DFT results

PBEsol gives tetragonal Rh3Ir5 in I-4m2, no. 119 an atomic volume of 13.8 Å3/atom.
PET-OMat-S+D3(BJ) (machine-learned potential) gives KSrHgSb in P-43m an atomic volume of 32.6 Å3/atom.
PBEsol gives AgAl3Bi2Se2 in P-4m2 an atomic volume of 27.9 Å3/atom.
EAM (force field) predicts that Ni5Al6 in Immm (+2% biaxial strain in the (001) plane) has an atomic volume of 12.5 Å3/atom.